Q: What does r2SCAN+rVV10 give for the reaction HCOOH → O2CH* + H* (by O-H scission, with the H going to the surface's N) on clean TiN (100) facet (simulation cell cross-section 1.16 nm²)?
A: The Bader atomic charge of the Ti atom taking part in the reaction, at the transition state is 1.91 e, the Bader atomic charge of the N atom taking part in the reaction, at the transition state is -1.81 e and the Bader atomic charge of the H atom taking part in the reaction, at the transition state is 0.58 e.